DFT-HSE06 predicts that the oxygen vacancy with an added fluorine atom near the interface of orthorhombic HfO2(100) deposited on amorphous SiO2 (0.7 Å beyond interface 1, inside orthorhombic HfO2) (remark: one site in one model; this method missed its lab check) has a transition level above valence band of orthorhombic HfO2 (+1/-1) of 5.75 eV.